DFT results

## diamond cubic silicon, complex formed by Ga at a substitutional site and C at an interstitial site, charge 0, spin 1/2, about C2v symmetry, nucleus: Si with 1 C at 1.82 Å and 3 Si at 2.33 to 2.46 Å, 1.82 Å from the atom with the most spin, mean of 2 alike
HSE results
spin density integrated over the atom's Voronoi cell: 0.011 electrons
s-projected spin magnetization within the atom's PAW sphere: -0.004 electrons
p-orbital spin population in the atom's PAW sphere: -0.012 electrons
d-orbital spin population in the atom's PAW sphere: 0.013 electrons

## 4H-silicon carbide (space group #186), complex formed by a substitutional Ge impurity at the Si site and a vacant C site, 4H polytype, charge +1, spin 1/2, on the hexagonal site of Si and the quasi-cubic site of C, about Cs symmetry, nucleus: Si with 3 C at 1.84 to 1.89 Å, 3.27 Å from the atom with the most spin
DD-PBE0 on HSE06 geometries results
spin density integrated over the atom's Voronoi cell: 0.125 electrons

## alpha-quartz SiO2 (space group P3221), As on Si's site next to C on O's site, charge 0, spin 1/2, about C1 symmetry, nucleus: Si with 3 O at 1.60 to 1.63 Å and 1 C at 1.85 Å, 1.85 Å from the atom with the most spin
r2SCAN on HSE06 geometries results
spin density integrated over the atom's Voronoi cell: 0.021 electrons

## beta-Si3N4 (space group P63/m), interstitial N, charge -2, spin 1/2, about C1 symmetry, nucleus: Si with 5 N at 1.75 to 1.89 Å, 1.83 Å from the atom with the most spin
PBEsol on HSE06 geometries results
remark: this charge is never the stable one
spin density integrated over the atom's Voronoi cell: 0.008 electrons